Simulation summary

MACE-MPA-0 (machine-learned potential) predicts that Sr3Zr2RuO9 in P4/mmm, No. 123 has a polycrystalline shear modulus in the Voigt-Reuss-Hill approximation of 78.55 GPa, a Young's modulus (Voigt–Reuss–Hill average) of 201.4 GPa, a C11 of 289.2 GPa, a C12 of 83.77 GPa, a C13 of 83.57 GPa and a C33 of 306.6 GPa.
GFN1-xTB (tight binding) gives ordered Sn0.5Ge0.5 in F-43m, No. 216 (at 4 GPa) a polycrystalline shear modulus in the Voigt-Reuss-Hill approximation of 21.04 GPa, a Young's modulus (Voigt–Reuss–Hill average) of 58.22 GPa, a C11 of 102.5 GPa, a C12 of 73.77 GPa and a C44 of 27.14 GPa.
LDA predicts that GaAl2As2Sb in P3m1, No. 156 (with the lattice vectors of GaAl2P2Sb) (remark: doubtful: differences from other cells or methods may come from unequal k-meshes, smearings or other settings) has a polycrystalline shear modulus in the Voigt-Reuss-Hill approximation of 36.36 GPa, a Young's modulus (Voigt–Reuss–Hill average) of 96.16 GPa, a C11 of 145.2 GPa, a C12 of 64.46 GPa, a C13 of 57.36 GPa and a C33 of 163.7 GPa.
PET-MAD-S 1.6 (machine-learned potential) gives Al7P6As in R3m a polycrystalline shear modulus in the Voigt-Reuss-Hill approximation of 46.24 GPa, a Young's modulus (Voigt–Reuss–Hill average) of 115.8 GPa, a C11 of 148.8 GPa, a C12 of 47.51 GPa, a C13 of 37.60 GPa and a C33 of 159.3 GPa.